Calculations on monoclinic Mo3 S2 Se3 Te1 [Cm, No. 8] with SG4 (remark: doubtful: it includes the strain energy of another functional's geometry) yield a ΔH_f of -0.72 eV/atom.

Calculations on Sn replacing Co in tetragonal Co8PdS8 (cobalt palladium sulfide) [I4/mmm, No. 139] (1 out of 16) with BEEF-vdW (remark: doubtful: it includes the strain energy of another functional's geometry) yield a substitution energy E_sub of 2.83 eV.

Calculations on Ba2SrS3 [P-3m1] with HSE yield a theoretical largest energy gap near the Fermi level of 3.181 eV and a theoretical gap between the highest occupied and lowest unoccupied levels of 3.181 eV.

With RPA@r2SCAN, we obtain for monoclinic YSc5C2 (yttrium scandium carbide) [C2/m, No. 12] a ΔH_f of -0.35 eV/atom.

Calculations on Cr2FeGaN [P4/mmm] with PBEsol+DMFT yield a maximum long-time d-shell magnetic moment in the paramagnetic phase of 2.101 μB and a max. instantaneous d moment of 2.837 μB.

Calculations on orthorhombic Cd2 Se1 Te2 Zn1 [Cmc2_1, No. 36] with WC yield an electron effective mass m* of 0.06 m₀.

With SevenNet-0 (machine-learned potential), we obtain for monoclinic intermetallic Ca3Ga4Al2 [C2/m, No. 12] (remark: without LO-TO splitting) a maximum zone-center phonon frequency (no LO-TO splitting) of 242 cm-1.

Calculations on the orthorhombic intermetallic LaZnAl (100) surface [Imm2, No. 44] (thickness t = 6.9 Å) with HSEsol+SOC yield an average DOS within approximately ±0.2 eV of the Fermi level of 0.671 states/eV per atom.

With PET-OMat-S (machine-learned potential), we obtain for a neutral Ga monovacancy (site 7 of 8) in monoclinic As1 Ga4 N3 [Pm, No. 6] (32-atom simulation cell, with respect to the elemental phases) a ΔE_f of 1.28 eV.

Calculations on BeHg2PbS4 [P-42m] with r²SCAN yield an optical transition energy (median) of 4.579 eV.

With r2SCAN+SOC, we obtain for Pt replacing Ag in rhombohedral intermetallic Mg4PdAg2 [R-3m, No. 166] (1 out of 8) an average DOS within approximately ±0.4 eV of the Fermi level of 0.320 states/eV per atom.

Calculations on Cd replacing In in tetragonal intermetallic TiAuIn2 [P4/mmm, No. 123] (1 out of 16) with r2SCAN+SOC yield an average DOS within approximately ±0.4 eV of the Fermi level of 0.543 states/eV per atom.